Calculated properties

| Compound | Functional | Result | expt. |
|---|---|---|---|
| monoclinic HfZrO4(001) [ferroelectric hafnia (100)] deposited on c-BN(100) | r2SCAN+rVV10 with HSE06 band edges | VBM of the film relative to the substrate -1.69 eV; CBM of the film relative to the substrate -1.76 eV | - |
| cubic CdTe(110) deposited on hexagonal InGaO3(10-12) | r2SCAN+rVV10 with HSE06 band edges | VBM of the film relative to the substrate 3.00 eV; CBM of the film relative to the substrate 0.990 eV | - |
| zircon-type TaBO4(110) deposited on cubic Si(100) | r2SCAN+rVV10 with HSE06 band edges | VBM of the film relative to the substrate -3.91 eV; CBM of the film relative to the substrate 0.265 eV | - |
| tetragonal ZnGeP2(110) deposited on monoclinic ZrSe3(001) | r2SCAN+rVV10 with HSE06 band edges | VBM of the film relative to the substrate 0.368 eV; CBM of the film relative to the substrate 1.29 eV | - |
| CaFe2O4-type SrIn2O4(001) deposited on cubic BAs(110) | r2SCAN+rVV10 with HSE06 band edges | VBM of the film relative to the substrate -3.57 eV; CBM of the film relative to the substrate -1.84 eV | - |
| Pna21 BiInO3(110) on Fd-3m Ge(100), fit 2 | r2SCAN+rVV10 with HSE06 band edges | VBM of the film relative to the substrate -2.07 eV; CBM of the film relative to the substrate 1.10 eV | - |
| perovskite YScO3(100) deposited on trigonal MgAl2C2(10-11) | r2SCAN+rVV10 with HSE06 band edges | VBM of the film relative to the substrate -3.29 eV; CBM of the film relative to the substrate 0.484 eV | - |
| tetragonal GeO2(110) deposited on tetragonal InGaAs2(100) [zincblende (110)], lattice match 2 | r2SCAN+rVV10 with HSE06 band edges | VBM of the film relative to the substrate -2.88 eV; CBM of the film relative to the substrate 0.311 eV | - |
| antifluorite K2S(110) deposited on cubic Si(100), lattice match 4 | r2SCAN+rVV10 with HSE06 band edges | VBM of the film relative to the substrate -1.66 eV; CBM of the film relative to the substrate 0.583 eV | - |
| scheelite-type ZrGeO4(112) deposited on hexagonal MoTe2(0001) | r2SCAN+rVV10 with HSE06 band edges | VBM of the film relative to the substrate -3.36 eV; CBM of the film relative to the substrate 1.26 eV | - |
| Pbca PdSe2(001) on P-3m1 CaMg2Bi2(0001) | r2SCAN+rVV10 with HSE06 band edges | VBM of the film relative to the substrate -1.06 eV | - |
| hexagonal AlN(11-20) deposited on trigonal La2O3(01-11) | r2SCAN+rVV10 with HSE06 band edges | VBM of the film relative to the substrate 1.06 eV; CBM of the film relative to the substrate 1.43 eV | - |
| cubic SnTe(100) deposited on tetragonal BaZrN2(001) | r2SCAN+rVV10 with HSE06 band edges | VBM of the film relative to the substrate 0.387 eV; CBM of the film relative to the substrate -1.34 eV | - |
| chalcopyrite CuBS2(101) deposited on cubic BaTe(100) | r2SCAN+rVV10 with HSE06 band edges | VBM of the film relative to the substrate 0.306 eV; CBM of the film relative to the substrate 0.999 eV | - |
| orthorhombic SrHfO3(001) deposited on tetragonal CuInS2(110) | r2SCAN+rVV10 with HSE06 band edges | VBM of the film relative to the substrate -2.13 eV; CBM of the film relative to the substrate 2.43 eV | - |
| hexagonal CdSe(10-10) deposited on tetragonal HgCdTe2(100) [zincblende (110)] | r2SCAN+rVV10 with HSE06 band edges | VBM of the film relative to the substrate -0.648 eV; CBM of the film relative to the substrate 0.377 eV | - |
| cubic TiPtGe(110) deposited on cubic TiNiSn(110) | r2SCAN+rVV10 with HSE06 band edges | VBM of the film relative to the substrate 0.217 eV; CBM of the film relative to the substrate 1.13 eV | - |
| tetragonal Ga2AsP(100) [zincblende (110)] deposited on orthorhombic BaTiO3(100), lattice match 4 | r2SCAN+rVV10 with HSE06 band edges | VBM of the film relative to the substrate 3.16 eV; CBM of the film relative to the substrate 1.40 eV | - |
| tetragonal ZrO2(100) deposited on tetragonal NiF2(100) | r2SCAN+rVV10 with HSE06 band edges | VBM of the film relative to the substrate 0.387 eV; CBM of the film relative to the substrate 0.0908 eV | - |
| cubic Li2Se(110) deposited on zinc-blende AlSb(110) | r2SCAN+rVV10 with HSE06 band edges | VBM of the film relative to the substrate -2.12 eV; CBM of the film relative to the substrate -0.00243 eV | - |
| cubic PtP2(100) deposited on cubic Ge(100) | r2SCAN+rVV10 with HSE06 band edges | VBM of the film relative to the substrate -0.665 eV; CBM of the film relative to the substrate 0.421 eV | - |
| orthorhombic GeSe(001) deposited on spinel MgSc2S4(110) | r2SCAN+rVV10 with HSE06 band edges | VBM of the film relative to the substrate 1.81 eV; CBM of the film relative to the substrate 0.534 eV | - |
| P63mc GaN(10-10) on Cmc21 Ge2ON2(010), fit 2 | r2SCAN+rVV10 with HSE06 band edges | VBM of the film relative to the substrate 0.883 eV; CBM of the film relative to the substrate -0.376 eV | - |
| Fm-3m LiF(100) on I4/mmm Ba2ZrO4(001) | r2SCAN+rVV10 with HSE06 band edges | VBM of the film relative to the substrate -3.94 eV; CBM of the film relative to the substrate 3.30 eV | - |
| F-43m AlP(100) on Pnma LaInO3(100) | r2SCAN+rVV10 with HSE06 band edges | VBM of the film relative to the substrate 2.01 eV; CBM of the film relative to the substrate -0.0719 eV | - |
| scheelite CaWO4(001) deposited on rhombohedral BaSnF6(10-10) | r2SCAN+rVV10 with HSE06 band edges | VBM of the film relative to the substrate 2.42 eV; CBM of the film relative to the substrate 0.250 eV | - |
| tetragonal PdS(001) deposited on cubic GeTe(100) | r2SCAN+rVV10 with HSE06 band edges | VBM of the film relative to the substrate -1.37 eV; CBM of the film relative to the substrate -0.773 eV | - |
| cubic BaTe(100) deposited on monoclinic ScNbO4(110), lattice match 2 | r2SCAN+rVV10 with HSE06 band edges | VBM of the film relative to the substrate 3.12 eV; CBM of the film relative to the substrate 0.0230 eV | - |
| F-43m GaN(110) on P-3m1 SrMg2Bi2(10-11) | r2SCAN+rVV10 with HSE06 band edges | VBM of the film relative to the substrate -2.24 eV; CBM of the film relative to the substrate 0.200 eV | - |
| rhombohedral Cs2O(10-14) deposited on cubic SiGe(110) | r2SCAN+rVV10 with HSE06 band edges | VBM of the film relative to the substrate -0.612 eV; CBM of the film relative to the substrate 0.647 eV | - |
| Fd-3m C(110) on F-43m GaN(110) | r2SCAN+rVV10 with HSE06 band edges | VBM of the film relative to the substrate 0.681 eV; CBM of the film relative to the substrate 2.98 eV | C on GaN: Schottky barrier for holes = 1.68 eV (film, 6.9e+17 carriers per cm³, p-type; CVD monolayer graphene contact annealed at 550 C; thermionic field emission fit, contact resistance vs temperature), Schottky barrier for electrons = 1.24 eV (graphene contact) |
| P63mc GaN(10-10) on Pmn21 Cu2CdGeS4(110) | r2SCAN+rVV10 with HSE06 band edges | VBM of the film relative to the substrate -0.630 eV; CBM of the film relative to the substrate 0.872 eV | - |